a free-standing (-111) film of 6 cation layers cut from monoclinic (P21/c) HfO2, with 2 H2O taken up on each face, doped with 1 Al for Hf and 1 interstitial H per 44 Å² cell, dopants in the middle layers
functional: r²SCAN on r²SCAN+rVV10 geometries
remark: not checked against measurements; sensitive to the arrangement of H
absolute difference in vacuum-level step between the doped and undoped films: 0.23 eV